| Crystal | Space group | System | Functional | Result | experiment |
|---|---|---|---|---|---|
| CBr3F | Pnma | - | LDA | hole effective mass (harmonic mean over directions) 2.117 m0 | - |
| CdBiO2F | P21/m | - | HSE06+BSE | binding energy Eb of the lowest-energy direct exciton 0.525 eV; excitation energy of the lowest-lying bright excitonic state 3.494 eV; BSE refractive index at 589 nm 2.186 | - |
| CsSe₃ | P1̄ | +2.4% uniaxial strain along [001] | PBE0 | computed band gap 2.47 eV | - |
| Ga₂S₃ (digallium trisulfide) | Cm | - | LDA | computed band gap 1.19 eV | Ga2S3 (Cc): band gap = 3.2 eV |